Computed values

## unmodified nickel (111), ordered monolayer of the amine C6H7N (R-NH2 → RNH2*, R = phenyl), surface density 3.21 molecules per nm², 1 in each cell
rev-vdW-DF2 results
remark: this kind of calculation missed its lab check
monolayer thickness (from the uncoated surface's top atom to the molecules', not counting H): 5.0 Å

## unmodified tantalum (110), ordered monolayer of the carboxylic acid C7HF5O2 (R-COOH → RCOO* + ½ H2, R = pentafluorophenyl), surface density 3.72 molecules per nm², 2 in each cell
rev-vdW-DF2 results
remark: this kind of calculation missed its lab check; a carboxylate has bent over, and binds through its carbon too
monolayer thickness (from the uncoated surface's top atom to the molecules', not counting H): 7.4 Å

## clean RuAl(110) surface, ordered monolayer of the alkyne C6H10 (R-C≡CH → RCC* + ½ H2, R = butyl), surface density 3.99 molecules per nm², 1 in each cell
rev-vdW-DF2 results
remark: this kind of calculation missed its lab check; r2SCAN+rVV10's magnetism here may be an artefact
monolayer thickness (from the uncoated surface's top atom to the molecules', not counting H): 5.6 Å

## unmodified silver (111), ordered monolayer of the phosphonic acid C12H11O3P (R-PO(OH)2 → RPO3H* + ½ H2, R = biphenyl-4-yl), surface density 4.63 molecules per nm², 2 in each cell
rev-vdW-DF2 results
remark: this kind of calculation missed its lab check
monolayer thickness (from the uncoated surface's top atom to the molecules', not counting H): 11.7 Å

## Ge(111) surface whose outermost atoms are each bonded to one terminal H, ordered monolayer of the alkene C12H7F17 (Ge-H* + R-CH=CH2 → Ge-CH2CH2R*, R = 1H,1H,2H,2H-perfluorodecyl), surface density 2.89 molecules per nm², 2 in each cell
rev-vdW-DF2 results
remark: this kind of calculation missed its lab check
monolayer thickness (from the uncoated surface's top atom to the molecules', not counting H): 13.1 Å

## bare Pt(111), ordered monolayer of the phosphonic acid C4H11O3P (R-PO(OH)2 → RPO3* + H2, R = butyl), 4.28 molecules per nm², 2 per cell
rev-vdW-DF2 results
remark: this kind of calculation missed its lab check
monolayer thickness (from the uncoated surface's top atom to the molecules', not counting H): 7.0 Å

## clean ZrN(100) surface, ordered monolayer of the phosphonic acid C8H19O3P (R-PO(OH)2 → RPO3H* + ½ H2, R = octyl), surface density 4.77 molecules per nm², 1 in each cell
rev-vdW-DF2 results
remark: this kind of calculation missed its lab check
monolayer thickness (from the uncoated surface's top atom to the molecules', not counting H): 12.4 Å

## bare La2O3(0001) in its hexagonal polymorph, ordered monolayer of the alcohol C8H18O (R-OH → RO* + H*, R = octyl, H* on a surface anion), surface density 4.99 molecules per nm², 2 in each cell
rev-vdW-DF2 results
remark: this kind of calculation missed its lab check; includes a rearrangement of the surface
monolayer thickness (from the uncoated surface's top atom to the molecules', not counting H): 8.8 Å

## clean TiN(100) surface, ordered monolayer of the sulfonic acid C10H5F17O3S (R-SO3H → RSO3* + ½ H2, R = 1H,1H,2H,2H-perfluorodecyl), surface density 2.8 molecules per nm², 1 in each cell
rev-vdW-DF2 results
remark: this kind of calculation missed its lab check
monolayer thickness (from the uncoated surface's top atom to the molecules', not counting H): 12.9 Å

## clean NiAl(110) surface, ordered monolayer of the carboxylic acid C9H18O2 (R-COOH → RCOO* + ½ H2, R = octyl), surface density 4.33 molecules per nm², 1 in each cell
rev-vdW-DF2 results
remark: this kind of calculation missed its lab check
monolayer thickness (from the uncoated surface's top atom to the molecules', not counting H): 10.6 Å

## Si(111), with one OH on each top Si atom, ordered monolayer of the aminosilane C10H17NSi (O-H* + R-SiMe2(NMe2) → O-SiMe2R* + HNMe2, R = phenyl), surface density 2.61 molecules per nm², 2 in each cell
rev-vdW-DF2 results
remark: this kind of calculation missed its lab check
monolayer thickness (from the uncoated surface's top atom to the molecules', not counting H): 4.9 Å

## monoclinic HfO2(001) hydroxylated to 7.6 bridging OH nm⁻², ordered monolayer of the silanetriol C10H7F17O3Si (O-H* + R-Si(OH)3 → O-Si(OH)2R* + H2O, R = 1H,1H,2H,2H-perfluorodecyl), surface density 3.79 molecules per nm², 1 in each cell
rev-vdW-DF2 results
remark: this kind of calculation missed its lab check; the silanes aren't cross-linked
monolayer thickness (from the uncoated surface's top atom to the molecules', not counting H): 14.4 Å

## bare monoclinic ZrO2(-111), ordered monolayer of the thiol C6HF5S (R-SH → RS* + H*, R = pentafluorophenyl, H* on a surface anion), 2.25 molecules per nm², 1 per cell
rev-vdW-DF2 results
remark: this kind of calculation missed its lab check
monolayer thickness (from the uncoated surface's top atom to the molecules', not counting H): 4.6 Å

## bare rutile SnO2(110), ordered monolayer of the phosphonic acid C6H7O3P (R-PO(OH)2 → RPO3H* + H*, R = phenyl, H* on a surface anion), surface density 3.11 molecules per nm², 2 in each cell
rev-vdW-DF2 results
remark: this kind of calculation missed its lab check; sensitive to the slab's thickness; a proton has passed between the heads, so the equation gives their average form
monolayer thickness (from the uncoated surface's top atom to the molecules', not counting H): 5.4 Å

## bare Au(111), ordered monolayer of the phosphonic acid C6H2F5O3P (R-PO(OH)2 → RPO3H* + ½ H2, R = pentafluorophenyl), 2.75 molecules per nm², 1 per cell
rev-vdW-DF2 results
remark: this kind of calculation missed its lab check; without the herringbone reconstruction
monolayer thickness (from the uncoated surface's top atom to the molecules', not counting H): 8.5 Å

## adsorbate-free β-phase Ga2O3(010), ordered monolayer of the alcohol C12H26O (R-OH → RO* + H*, R = dodecyl, H* on a surface anion), surface density 4.37 molecules per nm², 3 in each cell
rev-vdW-DF2 results
remark: this kind of calculation missed its lab check
monolayer thickness (from the uncoated surface's top atom to the molecules', not counting H): 13.0 Å

## unmodified palladium (111), ordered monolayer of the carboxylic acid C9H18O2 (R-COOH → RCOO* + ½ H2, R = octyl), surface density 5.09 molecules per nm², 1 in each cell
rev-vdW-DF2 results
remark: this kind of calculation missed its lab check; r2SCAN+rVV10's magnetism here may be an artefact
monolayer thickness (from the uncoated surface's top atom to the molecules', not counting H): 11.7 Å

## unmodified rhodium (111), ordered monolayer of the sulfonic acid C8H18O3S (R-SO3H → RSO3* + ½ H2, R = octyl), surface density 4.6 molecules per nm², 2 in each cell
rev-vdW-DF2 results
remark: this kind of calculation missed its lab check
monolayer thickness (from the uncoated surface's top atom to the molecules', not counting H): 11.3 Å

## bare rutile TiO2(110), ordered monolayer of the phosphonic acid C7H9O3P (R-PO(OH)2 → RPO3H* + H*, R = benzyl, H* on a surface anion), 5.23 molecules per nm², 2 per cell
rev-vdW-DF2 results
remark: this kind of calculation missed its lab check; sensitive to the slab's thickness; not every molecule is bonded to the surface; protons moved, so the layer isn't quite the equation's product
monolayer thickness (from the uncoated surface's top atom to the molecules', not counting H): 8.0 Å

## unmodified iridium (111), ordered monolayer of C6H6O (R-OH → RO* + ½ H2, R = phenyl), surface density 3.93 molecules per nm², 2 in each cell
rev-vdW-DF2 results
remark: this kind of calculation missed its lab check; a ring has leant over, and binds through its carbons
monolayer thickness (from the uncoated surface's top atom to the molecules', not counting H): 3.9 Å

## clean GaN(10-10) surface, ordered monolayer of the thiol C10H5F17S (R-SH → RS* + H*, R = 1H,1H,2H,2H-perfluorodecyl, H* on a surface anion), surface density 2.03 molecules per nm², 1 in each cell
rev-vdW-DF2 results
remark: this kind of calculation missed its lab check
monolayer thickness (from the uncoated surface's top atom to the molecules', not counting H): 9.1 Å

## unmodified molybdenum (110), ordered monolayer of the sulfonic acid C6H6O3S (R-SO3H → RSO3* + ½ H2, R = phenyl), surface density 4.77 molecules per nm², 2 in each cell
rev-vdW-DF2 results
remark: this kind of calculation missed its lab check
monolayer thickness (from the uncoated surface's top atom to the molecules', not counting H): 7.2 Å

## unmodified niobium (110), ordered monolayer of the thiol C8H18S (R-SH → RS* + ½ H2, R = octyl), surface density 4.34 molecules per nm², 1 in each cell
rev-vdW-DF2 results
remark: this kind of calculation missed its lab check
monolayer thickness (from the uncoated surface's top atom to the molecules', not counting H): 10.2 Å

## bare Al(111), ordered monolayer of the alcohol C4H10O (R-OH → RO* + ½ H2, R = butyl), 4.15 molecules per nm², 2 per cell
rev-vdW-DF2 results
remark: this kind of calculation missed its lab check
monolayer thickness (from the uncoated surface's top atom to the molecules', not counting H): 5.7 Å